DFT results

Task: estimate the PBE+D3(BJ) result for an As_Se center (next to 3 Mo) in trigonal NbMoS₂Se₂ in No. 156 (1 in 8).
Answer: substitution energy 1.40 eV

Q: What does r2SCAN give for Bi substituting for Sb (6-fold site) in GeSb4Te4 in P-3m1 (1 in 16) (remark: doubtful: it includes the strain energy of another functional's geometry)?
A: The substitution energy is -0.30 eV.

Task: estimate the SCAN result for a Pb_Ga center (site 4 of 4) in a sheet of Ga₄Se₃S (1 in 16) (remark: doubtful: it includes the strain energy of another functional's geometry).
Answer: substitution energy 1.89 eV

Q: What does PBEsol give for a N_O center (site 2 of 7) in monoclinic LaTa₃O₉ in No. 12 (1 in 18)?
A: The substitution energy is 5.38 eV.

Q: What does MACE-MPA-0 (machine-learned potential) give for a Pb_Al center (site 1 of 3) in monoclinic Al₃GaO₆ in No. 8 (1 in 9)?
A: The substitution energy is 6.53 eV.

Task: estimate the r2SCAN result for a Te_Br center in a sheet of NiBr₂ (1 in 24).
Answer: substitution energy 2.16 eV

Q: What does PET-OMat-S (machine-learned potential) give for a Sn_P center in rhombohedral LiPF₆ in No. 148 (under +3% of biaxial strain in the (0001) plane (on the ordered crystal's own axes), 1 in 4)?
A: The substitution energy is 3.55 eV.

Task: estimate the PET-MAD-S 1.6 (machine-learned potential) result for a Hg_Cd center in CdTe (1 in 16).
Answer: substitution energy 0.75 eV